Calculated properties

With PET-OMat-S (machine-learned potential), we obtain for a zirconium-for-tungsten substitution (next to 9 Al and 3 Cu) in trigonal W-Ag-Cu-Al compound W2AgCuAl8 (P312, no. 149) (1/6 substitution) an energy of substitution of -0.45 eV.